DFT results

Formula; System; Method; Remark; log10 of the net rate per site in s⁻¹ at 150 °C, ignoring competing reactions; log10 of the net rate per site in s⁻¹ at 250 °C, ignoring competing reactions; log10 of the net rate per site in s⁻¹ at 350 °C, ignoring competing reactions
amorphous HfO2 surface bearing 6.7 OH groups per nm²; "reaction [C2H4S2]H* + Hf(NMe2)4 → [C2H4S2]Hf(NMe2)3* + HNMe2 (Hf(NMe2)4 = tetrakis(dimethylamido)hafnium) at a full inhibitor layer of 1,2-ethanedithiol (bound by ethanedithiol + OH* → C2H5S2* + H2O; 3.3 per nm²), surface cell area 1.19 nm², p = 10 Pa"; transition-state theory on optB88-vdW//r²SCAN+rVV10; "not checked against measurements; one patch of a glass that a learned potential made; with estimated vibrations"; 4.0; 3.0; 2.0